Simulation summary

DFT-PBEsol predicts that CZGeS (Cu2ZnGeS4) (Ama2, no. 40) (biaxial ε∥ = -1%, (001) plane) has a V/N of 18.2 Å³ per atom.